Simulation summary

* SnGe6Si (space group I-4), Pb substituting for Ge (site 2 of 3), 1 in 24: HSE06 calculated maximum gap around the Fermi energy 0.469 eV, calculated energy gap between occupied and unoccupied states 0.469 eV
* MnFeAu4Ag12 (space group P-1, triclinic): PBEsol E_form 0.05 eV atom⁻¹
* Bi3InSe6(010) surface (space group P21/m, monoclinic), 6.2 Å slab: HSE06 IP 6.02 eV
* Sc2HfPt9 (space group P4/mmm, tetragonal), neutral hafnium on the scandium site, relative to the pure elements, supercell of 24 atoms: r2SCAN ΔE_f -0.33 eV
* Ba2PI (space group R-3m, rhombohedral): MACE-MPA-0 (machine-learned potential) G_VRH 11.97 GPa, Young's modulus E in the Hill approximation 29.62 GPa, elastic stiffness c11 43.45 GPa, elastic stiffness c12 13.81 GPa, elastic stiffness c13 11.87 GPa, elastic stiffness c33 20.06 GPa
* BaSnNb2O8(100) surface (space group C2/m, monoclinic), 9.0 Å slab: HSE03 calculated band-gap energy 2.60 eV
* Mg6Pt2Ag(10-11) surface (space group P-3m1, trigonal), 10.8 Å slab: PBEsol surface energy γ 0.92 J m⁻²
* LiCu2TaSe3S (space group Cm): HSE06 energy relative to the composition-weighted average of LiCu2TaSe4 and LiCu2TaS4 in their P-42m forms -2.229 meV/atom